Computed values

crystal	space group	functional	density of states within about 0.2 eV of the Fermi energy [states/eV per atom]	Fermi velocity averaged over the Fermi surface [10⁵ m/s]	Hill shear modulus [GPa]	Hill Young's modulus E$_H$ [GPa]	Hill-averaged Poisson ratio	polycrystalline longitudinal elastic wave velocity v$_l$ [km s⁻¹]
orthorhombic intermetallic VWCu$_2$	Cmmm	HSE	0.671	4.223	67.37	182.2	0.352	5.087